First-principles data

1. YAsO₃ (P2₁/m): r²SCAN effective mass m_n* for electrons 21° away from [101] 0.59 mₑ, m_e*[010] 0.70 mₑ, effective mass m_n* for electrons 3° away from [101̄] 1.3 mₑ